{"formula": "CoSi2", "sg": "Fm-3m", "case": "substitutional Ru on the Co site (Ru_Co)", "xc": "RPBE", "remark": "not checked against measurements", "relative formation energy of Ru (most stable site = 0) under extreme Co-rich conditions, at which a native defect forms at no energy cost [eV]": 0.48, "relative formation energy of Ru (most stable site = 0) under extreme Si-rich conditions, at which a native defect forms at no energy cost [eV]": 0.00, "ΔE_f relative to the most stable Ru site (midpoint chemical potentials) [eV]": 0.03}
{"formula": "TiSi2", "sg": "Fddd", "case": "Ru on Ti's site, with a the shortest axis and c the longest", "xc": "r2SCAN meta-GGA", "remark": "not checked against measurements", "relative formation energy of Ru (most stable site = 0) under extreme Ti-rich conditions, at which a native defect forms at no energy cost [eV]": 0.00, "relative formation energy of Ru (most stable site = 0) under extreme Si-rich conditions, at which a native defect forms at no energy cost [eV]": 0.00, "ΔE_f relative to the most stable Ru site (midpoint chemical potentials) [eV]": 0.00}
{"formula": "CuAl", "sg": "C2/m", "case": "substitutional Ru on the Al site (Ru_Al), Al(2d) site, cell angle β = 125°", "xc": "DFT (PBEsol)", "remark": "not checked against measurements", "relative formation energy of Ru (most stable site = 0) under extreme Cu-rich conditions, at which a native defect forms at no energy cost [eV]": 1.25, "relative formation energy of Ru (most stable site = 0) under extreme Al-rich conditions, at which a native defect forms at no energy cost [eV]": 2.18, "ΔE_f relative to the most stable Ru site (midpoint chemical potentials) [eV]": 1.71}